Calculated properties

restructured bare β-Si<sub>3</sub>N<sub>4</sub>(0001) surface, one impact of a neutral 25 eV N atom, incident along the normal, aimed at a point 0.1 Å from the highest Si atom, on a line that passes 0.10 Å from Si 0.6 Å below the top and 1.66 Å from N at the top, slab at 0 K, at the moment of the greatest force on the projectile
functional: PBEsol on r2SCAN geometries
remark: not checked against measurements; one trajectory, not a mean
potential energy V (zero for the slab at rest with the projectile far away): 16.43 eV

gas-phase reactant complex (RC) in which (CH<sub>3</sub>)<sub>3</sub>CNH<sub>2</sub> meets Ni(acac)2 ahead of protolytic exchange to Ni((CH<sub>3</sub>)<sub>3</sub>CNH)(acac) + Hacac, triplet; Hacac: acetylacetone (enol), acac: acetylacetonate
functional: ωB97X-V
H–O distance (bond formed in the reaction): 2.74 angstrom
MBO of the H–O bond that forms in the reaction: 0.00

gaseous NbCl5(py), name: pentachloro(pyridine)niobium
functional: ωB97M-V//ωB97X-D3(BJ)
remark: not checked against measurements
vertical ionization energy: 10.29 eV
adiabatic ionisation energy: 9.40 eV
vertical electron affinity: 2.63 eV
AEA: 3.07 eV
vertical detachment energy of the anion: 3.30 eV

adsorbate-free wurtzite-structure ZnO(10-10), ordered monolayer of the thiol C11H22S (R-SH → RS* + H*, R = undec-10-enyl, H* on a surface anion), 2.98 molecules per nm², 1 per cell
functional: optB88-vdW on rev-vdW-DF2 geometries
remark: this kind of calculation missed its lab check; such changes were mostly too negative
coating-induced vacuum level shift without band bending: -1.04 eV

the aqueous equilibrium [Co(H2O)6]²⁺ + C6H12NO4⁻ ⇌ [Co(C6H12NO4)(H2O)2]⁺ + 4 H2O, ligand, in any protonation state: bicinate
functional: ωB97M-V/SMD//B3LYP-D4 with 12 explicit outer waters
remark: this method missed its lab check; the method's mean absolute error on like measurements is 2.5 log units
log10 of the stability constant at 25 °C: 10.9
standard reaction Gibbs energy at 25 °C: -62.1 kJ mol⁻¹

ferroelectric LiNbO3 (space group R3c), Pt on Nb's site
functional: r2SCAN with HSE06 band edges
remark: spin-orbit coupling matters here, and is left out; less sure for a partly filled d or f shell; the host's gap is unsure
ε(2+/1+) − E<sub>v</sub>: 1.41 eV
E<sub>c</sub> − ε(2+/1+): 3.62 eV
ε(1+/0) − E<sub>v</sub>: 1.65 eV
E<sub>c</sub> − ε(1+/0): 3.38 eV
ε(0/1-) − E<sub>v</sub>: 1.90 eV
E<sub>c</sub> − ε(0/1-): 3.13 eV

amorphous Ga-Zn oxide (Ga:Zn = 2:1), Ga atom (bonded to 4 O; 3.29 Å from the defect) at an O vacancy (charge 0; the missing O was bonded to 2 Ga and 1 Zn; nearest metals Ga at 1.5 Å, Ga at 1.5 Å, Zn at 2.3 Å, Ga at 2.9 Å and Ga at 3.3 Å)
functional: DFT (r2SCAN)
remark: such values missed their lab check; a learned potential made the glass
nuclear quadrupole coupling constant C_Q of ⁷¹Ga: -14.9 MHz
EFG asymmetry parameter η: 0.85

cubic O1 Sr1 (space group #225), cleavage along the (111) plane, with a stepped cut in a cell of 7.30 × 7.30 Å at 60°
functional: HSE06 on r2SCAN geometries
remark: not checked against measurements; may depend on the slab's thickness; may be of another magnetic state
Griffith work of fracture after relaxation (both fracture surfaces together, lowest-energy structure identified by r2SCAN): 2.62 J/m²